Calculations on Ta2ZrPtSe8 [C2] with LDA (remark: doubtful: it includes the strain energy of another functional's geometry) yield an energy relative to the composition-weighted average of TaPtSe<sub>4</sub> and TaZrSe<sub>4</sub> in their C2/c forms of 41.08 meV atom⁻¹.
With PW91, we obtain for a neutral vacancy on the Ge sublattice (7-fold site) in ordered Pt<sub>2</sub>Ge<sub>1.5</sub>Si<sub>1.5</sub> [P-6m2] (30-atom cell, chemical potentials of the pure elements) (remark: doubtful: it includes the strain energy of another functional's geometry) a formation energy of 0.48 eV.
Calculations on the (110) surface of zinc-blende SnC [F-43m] (9.0 Å film, hydrogen-capped) with HSE06@PBE yield a CBM depth below vacuum of 2.46 eV.
Calculations on a sheet of GeBiSbTe4 [R3m] (1 ML) with HSE yield a calculated smallest valence-to-conduction band gap at the same k-point of 1.243 eV. Measurements on bulk GeBiSbTe4 (trigonal, R-3m) find a band gap of 0.2 eV.
With GGA-PBEsol, we obtain for a neutral Cl vacancy (4-fold site) in Na2MnCl4 [Pbam] (28-atom cell) a displacement d<sub>max</sub> of the most displaced host atom of 0.668 Å.
Calculations on Bi substituting for Pb in Ca2Au2Pb [P4/mbm] (1 in 6) with rSCAN (remark: doubtful: it includes the strain energy of another functional's geometry) yield a substitution energy E<sub>sub</sub> of -0.38 eV.
With SevenNet-0 (machine-learned potential), we obtain for a (11-20)-oriented surface of KCaCO<sub>3</sub>F [P-6m2] (slab thickness = 7.7 Å) a surface energy of 0.46 J m⁻².
Calculations on a neutral Se-on-Bi antisite (site 1 of 6) in Bi6TeSe5 [P3m1] (36-atom cell, from the pure elements) with PBEsol+D3(BJ) (remark: doubtful: it includes the strain energy of another functional's geometry) yield a formation energy of -0.31 eV.